Crystal  System  Theory  Remark  Result
aqueous cleavage of the Ge-O bond of GeH2(GeH3)-OH (a cluster model of germanium) by HF with H3O⁺  reactants plus 3 explicit H2O, preformed etchant complex conc. 1 M, associative mechanism  ωB97M-V/SMD//B3LYP-D4  this method missed its lab check  Gibbs free energy of the reactant complex relative to the separated reactants at 25 °C 7.6 kJ mol⁻¹; product-complex free energy at 25 °C, referenced to the free reactants -4.3 kJ mol⁻¹
wet-etch step in which aqueous F⁻ together with NH₄⁺ breaks the Si-N bond of Si(CH₂SiH₃)(OH)₂-NHSiH₃ (cluster model for SiCN)  reactants plus 3 explicit H2O, preformed etchant complex conc. 1 M, associative mechanism  ωB97M-V/SMD//B3LYP-D4  this method missed its lab check  Gibbs free energy of the reactant complex relative to the separated reactants at 25 °C 21.2 kJ mol⁻¹; Gibbs free energy of the first transition state (Si-F bond formation) relative to the separated reactants at 25 °C 48.4 kJ mol⁻¹; Gibbs free energy at 25 °C of adduct intermediate Int1 referenced to the infinitely separated reactants 37.2 kJ mol⁻¹; relative Gibbs energy of TS2 (hydrogen transfer, 25 °C, separated reactants as zero) 51.5 kJ mol⁻¹; relative Gibbs energy of the adduct INT2 (25 °C, separated reactants as zero) 25.0 kJ mol⁻¹; Gibbs free energy of the third intermediate (adduct) relative to the separated reactants at 25 °C 35.7 kJ mol⁻¹
OH⁻ attack on an In(OH)₂(H₂O)-AsH₂ cluster representing InAs with In–As bond rupture in aqueous medium  no additional explicit waters, 1 M etchant, hydrolysis path  ωB97M-V/C-PCM//B3LYP-D4  this method missed its lab check; includes the metal's uptake of water; the metal may hold too few waters; with so few waters the separated reactants lie too high, so the etchant seems too reactive  Gibbs free energy of the reactant complex relative to the separated reactants at 25 °C -116.4 kJ mol⁻¹; ΔG(TS1) vs. separated reactants (In-O forms, In-As breaks, 25 °C) -11.7 kJ mol⁻¹; free energy of intermediate INT relative to the separated reactants, cleaved bond and no new ligand other than water on the metal, 25 °C -13.9 kJ mol⁻¹; relative Gibbs energy of TS2 (hydrogen transfer, 25 °C, separated reactants as zero) -13.1 kJ mol⁻¹; product-complex free energy at 25 °C, referenced to the free reactants -57.7 kJ mol⁻¹
H₃O⁺-assisted hydrolysis of Si(OSiH₃)(OH)₂–OSiH₃ (a cluster mimicking SiO₂) at the Si–O bond in water  no additional explicit waters, 1 M etchant, associative pathway  ωB97M-V/SMD//B3LYP-D4  this method missed its lab check; with so few waters the separated reactants lie too high, so the etchant seems too reactive  Gibbs free energy of the reactant complex relative to the separated reactants at 25 °C 0.5 kJ mol⁻¹; Gibbs free energy of the first transition state (Si-O bond formation) relative to the separated reactants at 25 °C 74.5 kJ mol⁻¹; G(adduct intermediate) − G(separated reactants) at 25 °C 52.1 kJ mol⁻¹; ΔG of TS2 vs. separated reactants (Si–O cleavage, 25 °C) 64.4 kJ mol⁻¹; product-complex free energy at 25 °C, referenced to the free reactants 39.0 kJ mol⁻¹